DFT results

According to r2SCAN+rVV10, a short-circuited TiN(111)/Al<sub>0.67</sub>Sc<sub>0.33</sub>N(0001)/TiN(111) capacitor with a wurtzite film and Ti-terminated electrodes (8 cation planes thick, ordered alloy with zigzag chains of the rarer cation, rock-salt TiN strained to fit the film, abrupt single-domain model, polarized from bottom to top, with one added H atom in the layer of cation plane 3 from the bottom, one per 55 Å², neutral cell, planes counted from the interface that the polarization points away from) (remark: not checked against measurements; the electrode is strained by up to 5.6%) has a defect-induced band-edge shift in cation plane 7 (referenced to E<sub>F</sub>) of -0.19 eV and a defect-induced band-edge shift in cation plane 8 (referenced to E<sub>F</sub>) of -0.09 eV.